First-principles data

We ran DFT (LDA) on the thallium lead gallium chloride TlPbGaCl₆ [P3, #143] and found that its E_f is -1.25 eV per atom.
When SrCuPF [P4/nmm, #129] is calculated with PET-MAD-S 1.6 (machine-learned potential) (remark: without LO-TO splitting), the highest Γ-point phonon frequency is 327 cm-1.
When Nb₂WMo₄ intermetallic [R3m, #160] is calculated with DFT (r2SCAN), the average volume per atom is 16.2 Å^3/atom.
When the scandium indium sulfide ScInS₂ [R3̄m, #166] (-0.5% equibiaxial strain in (0001)) is calculated with DFT-PBEsol, the average volume per atom is 21.4 Å^3/atom.